According to HSE06, Mg2Si3O8 (C2/m) has a computed lowest direct bandgap of 7.827 eV.
At the PBEsol level, LiLuTe2 (R-3m) shows a computed lowest direct bandgap of 2.202 eV.
According to HSE06, ordered BaS0.2Se0.8 (Immm) has a computed lowest direct bandgap of 2.926 eV.
In experiments on BaF2 (Fm-3m), the smallest direct gap is 11.0 eV (fluorite, single crystal, Γ15-Γ1 interband transition, above exciton peak, reflection spectra). According to TASK, frankdicksonite (BaF2) has a computed lowest direct bandgap of 9.974 eV.
At the HISS level, the (110) surface of NaLiZnSe2 (C2/m) (11.4 Å film) shows a computed lowest direct bandgap of 3.222 eV.
According to LDA, a thin film exposing the (11-20) face of MgCN2 (about 8 Å thick) has a computed lowest direct bandgap of 3.373 eV.
According to r2SCAN+SOC, the (100) surface of Li2TlAsS4 (I-42m) (16.5 Å film) has a computed lowest direct bandgap of 1.840 eV.
At the HISS level, Mg2ZnN2 (I4/mmm) shows a computed lowest direct bandgap of 1.816 eV.
According to N12-SX, the (110) surface of LaTaO4 (Cmc21) (11.4 Å film) has a computed lowest direct bandgap of 5.560 eV.
According to r2SCAN+rVV10+SOC, Ca4N2BrI (R-3m) has a computed lowest direct bandgap of 2.811 eV.
According to GW (G0W0 from r2SCAN), the (001) surface of α-cristobalite BeF2 (9.9 Å film) (remark: doubtful) has a computed lowest direct bandgap of 12.37 eV.
At the PBEsol level, the (010) surface of Tl5F3Br2 (C2/m) (8.6 Å film) shows a computed lowest direct bandgap of 2.845 eV.
According to PBEsol, the (110) surface of NaBH3 (P-1) (11.2 Å film) has a computed lowest direct bandgap of 4.618 eV.
According to HSE06, the (010) surface of TlHfS2F (P21/m) (5.5 Å film) has a computed lowest direct bandgap of 1.982 eV.
At the HSE06+D3 level, a sheet of GaTeSiAs (P3m1) (1 layer) (remark: doubtful) shows a computed lowest direct bandgap of 1.963 eV.
At the HISS level, the (001) surface of CaSe2O5 (C2/c) (8.0 Å film) shows a computed lowest direct bandgap of 5.874 eV.